| formula | space group | case | functional | remark | result |
|---|---|---|---|---|---|
| Th₃Ge₂ (thorium germanide) | P4/mbm | - | DFT-r2SCAN | - | max. phonon frequency 172 cm^-1; average phonon frequency 111 cm^-1; equivalent Debye temperature for the first phonon frequency moment 212 K; largest frequency gap in the phonon band structure 34 cm^-1; zero-point vibrational energy (ZPVE) 20.6 meV/atom; cv at 298 K 0.144 J g⁻¹ K⁻¹ |
| BaCo₂(PO₄)₂ | P3̄ | - | r2SCAN+U and HSE06 | - | frequency of the highest polar LO mode 1273 cm^-1 |
| Ca₂AgScTe₄ (calcium silver scandium telluride) | P2/m | n-type conduction | r2SCAN + spin-orbit coupling | The undoped crystal's own electrons and holes change the coefficient by 10 μV/K or more up to 10¹⁹ per cm³ at 600 K and up to 10²⁰ at 900 K, and the second set's often at heavier doping and lower temperature too. Those values hang on the gap, and on giving electrons and holes the same relaxation time. r2SCAN usually makes a gap too narrow. HSE06 gives these bands a gap of 0.77 eV | Seebeck coefficient at 900 K and a carrier concentration of 1e+18 cm⁻³ -47 μV/K; Seebeck coefficient at 900 K and a carrier concentration of 1e+19 cm⁻³ -131 μV/K; Seebeck coefficient at 900 K and a carrier concentration of 1e+20 cm⁻³ -214 μV/K; Seebeck coefficient at 900 K and a carrier concentration of 1e+21 cm⁻³ -73 μV/K |
| LuSBr | Pmmn | - | r2SCAN+rVV10 | - | one-dimensional rms displacement of Lu atoms at 298 K 0.100 Å; one-dimensional rms displacement of S atoms at 298 K 0.100 Å; one-dimensional rms displacement of Br atoms at 298 K 0.136 Å |
| zircon-type PrCrO₄ | - | - | r2SCAN+U | - | shortest Cr–O distance 1.70 Å; shortest Pr–O distance 2.45 Å |
| Sr2NdBiO6 | P21/c | at 300 K | DFT-r2SCAN | - | third-order anharmonic force in classically sampled thermal configurations as a percent of the harmonic force 17; percent of heat-carrying phonon scattering due to four-phonon processes 14; coherences' conductivity κC as a percentage of total lattice thermal conductivity 18 |
| Ga₂Te₂S | Imm2 | - | r2SCAN and r2SCAN+rVV10 | - | frequency of the highest polar LO mode 403 cm^-1 |
| CaFe2O4-type SrIn₂O₄ | - | n-type conduction | HSE06 + spin-orbit coupling | - | Seebeck coefficient at 300 K and a carrier concentration of 1e+18 cm⁻³ -327 μV/K; Seebeck coefficient at 300 K and a carrier concentration of 1e+19 cm⁻³ -147 μV/K; Seebeck coefficient at 300 K and a carrier concentration of 1e+20 cm⁻³ -39 μV/K |
| Zn₃V₂O₈ (zinc vanadium oxide) | C2/c | - | DFT-r2SCAN | - | hole Fröhlich mass 3.1 m0; electron Fröhlich mass 3.5 m0 |
| Y₂FeO₅ (yttrium iron oxide) | Pnma | evaluated at temperature T = 300 K | r2SCAN+U | - | median vg of heat-carrying phonons along the κ_max direction 2.9 km s⁻¹; median lifetime of the phonons responsible for heat conduction along the easiest heat-flow direction 10 ps |
| Ag2Ga2Te3S | C2 | electrons | HSE06 + spin-orbit coupling | - | Seebeck coefficient at 600 K and a carrier concentration of 1e+18 cm⁻³ -323 μV/K; Seebeck coefficient at 600 K and a carrier concentration of 1e+19 cm⁻³ -147 μV/K; Seebeck coefficient at 600 K and a carrier concentration of 1e+20 cm⁻³ -55 μV/K |
| Sr₃TeSe₂ | P3̄m1 | mobile holes (h⁺) | r2SCAN + spin-orbit coupling | - | Seebeck coefficient at 600 K and a carrier concentration of 1e+18 cm⁻³ 542 μV/K; Seebeck coefficient at 600 K and a carrier concentration of 1e+19 cm⁻³ 346 μV/K; Seebeck coefficient at 600 K and a carrier concentration of 1e+20 cm⁻³ 167 μV/K; Seebeck coefficient at 600 K and a carrier concentration of 1e+21 cm⁻³ 61 μV/K |